With r2SCAN+rVV10, we obtain for the reaction Co* + 2 Cl* + 2 Hdmae(g) → Co vacancy + Co(dmae)2(g) + 2 HCl(g) (dmae = 2-dimethylaminoethoxide) at a top Co atom (originally bonded to 5 Cl) on CoCl2(10-14) facet (A = 1.49 nm² per surface cell) (remark: this method missed its lab check on which materials etch) an overall reaction energy per atom removed of 2.49 eV.
With PBEsol on r2SCAN geometries, we obtain for Pt diffusing by the vacancy mechanism in orthorhombic RhSi (Pnma) (Si-site species + V_Si pair, cell setting with b < a < c) (remark: not checked against measurements; an upper bound; activation energies built on it missed their lab check) a diffusion barrier along [010] of 0.62 eV, an upper bound on the barrier to 3D long-range migration, Em of 1.97 eV and a peak energy of the highest impurity–vacancy exchange step, measured from the most strongly bound impurity–vacancy pair of 0.04 eV.